DFT results

## unsupported (-111) nanosheet comprising 5 cationic layers of m-ZrO2 (P21/c), 2 H2O adsorbed on each surface per 44 Å² cell
r²SCAN+rVV10 results
remark: the same calculation in HSE06 missed its lab check; sensitive to the arrangement of H; the k-mesh can miss a band edge
ionization energy from the bulk VBM averaged over both surfaces: 6.62 eV

## free-standing HfO2 slab (parent phase: polar orthorhombic Pca21, orientation: (101), cation layers: 6), P ∥ c, F⁻(ads) on the P+ face and substitutional F_O on the P− face, 1 of each per 36 Å² cell
r²SCAN+rVV10 results
remark: the same calculation in HSE06 missed its lab check; the k-mesh can miss a band edge
IP (bulk VBM, P⁺ surface): 7.33 eV
IP (bulk VBM, P⁻ surface): 7.74 eV

## free-standing Hf0.5Zr0.5O2 slab (parent phase: polar orthorhombic Pca21, orientation: (001), cation layers: 2), polar axis c, Hf and Zr in alternate planes, 1×2 cell, with 1 × (O²⁻ added on the positive face and O²⁻ taken off on the negative face) per 53 Å² cell, faces named by its polarization as cut
r²SCAN+rVV10 results
remark: not checked against measurements; the film left that phase as it relaxed, and what it became depends on the search; the k-mesh can miss a band edge
ionization potential (IP) on the positive-polarization side: 8.30 eV
ionization potential of the negatively polarized surface: 8.30 eV
depth of the conduction band minimum below the vacuum level of the positive polar face: 3.96 eV
electron affinity (negative polarization face): 3.96 eV
computed Eg (counting any surface states): 4.34 eV